With HSE06 at r²SCAN's lattice, we obtain for the (V_Si–C_Si) defect complex in silicon (Si) (charge -2, C1 but nearly Cs symmetry) (remark: the ground state's spin is unsure) a mean distance from C to 3 Si neighbours (for the defect's C, 64-site cell, one k-point) of 1.872 Å.